Calculations on SrCoZnP in P4/nmm with HSEsol yield a magnetic moment of 0.13 Bohr magnetons per atom.

Calculations on V3SrO8 (110) in C2/m (9.3 Å thick film) with SOGGA yield a magnetic moment of 0.08 Bohr magnetons per atom.

Calculations on WCoCa2O6 in Fm-3m with DFT (PBEsol) (remark: doubtful: the cell isn't fully relaxed) yield a magnetic moment of 0.10 Bohr magnetons per atom.

With vdW-DF2, we obtain for WMoRhCo5 in Amm2 a magnetic moment of 0.19 Bohr magnetons per atom.

Calculations on GaNi2AgF8 in Cmmm with r2SCAN meta-GGA yield a magnetic moment of 0.33 Bohr magnetons per atom.

Calculations on NiFe4Mn in Amm2 with r2SCAN meta-GGA yield a magnetic moment of 2.56 Bohr magnetons per atom.

Calculations on ZnCo3 (11-20) in P-6m2 (6.3 Å thick film) with HSE06 hybrid DFT (remark: doubtful: the cells may be in different spin or electronic states, so their differences needn't come from the stated change) yield a magnetic moment of 1.41 Bohr magnetons per atom.

Calculations on the (10-11) surface of V7Fe6 in R-3m (4.0 Å film) with PBEsol+SOC (remark: doubtful) yield a magnetic moment of 1.03 Bohr magnetons per atom.

With SCAN, we obtain for ilmenite-type sodium manganese trichloride a magnetic moment of 1.00 Bohr magnetons per atom.

Calculations on the (0001) surface of Ta2Co3Au2 in R-3m (13.3 Å film) with DFT (PBEsol) yield a magnetic moment of 0.15 Bohr magnetons per atom.

With r2SCAN+rVV10, we obtain for Zn2Fe (001) in Cmcm (8.4 Å thick film) a magnetic moment of 0.90 Bohr magnetons per atom.

With DFT (PBEsol), we obtain for UAsS (100) in P4/nmm (7.6 Å thick film) a magnetic moment of 0.65 Bohr magnetons per atom.